DFT results

Calculations on Bi2GeTe4 (space group R-3m, No. 166) with r2SCAN with spin-orbit coupling yield a spin splitting at the valence edge in r2SCAN of 0.000 meV, a Rashba coefficient of the valence edge in r2SCAN of 0.00 eV Å, a spin splitting at the conduction edge in r2SCAN of 0.000 meV, a Rashba coefficient of the conduction edge in r2SCAN of 0.00 eV Å and a valley splitting of the valence edge in r2SCAN of 0.000 meV.

With r²SCAN, we obtain for Mg2Be2As3 (space group R-3m) a density of 4.01 g/cm³, an energy above competing phases of 75 meV/atom, a cohesive energy of 3.24 eV/atom and a states at Fermi level of 0.22 per eV per atom.

With the Bethe-Salpeter equation (on r2SCAN's bands), we obtain for RbGaSe2 (space group C2/c) a binding energy of the lowest singlet exciton by the Bethe-Salpeter equation of 0.820 eV, a height of the first bright exciton above the lowest singlet of 589 meV, a separation of the lowest singlet from the first that isn't dark of 0.000 meV, a total oscillator strength of the first bright exciton of 0.61 per nm³, a best-polarised oscillator strength of the first bright exciton of 1.8 per nm³ and a height of the lowest singlet exciton above the lowest triplet of 188.0 meV.

With r2SCAN+rVV10, we obtain for NaNbN2 (space group I-42d, No. 122) a magnetic moment of 0.0 μB/atom.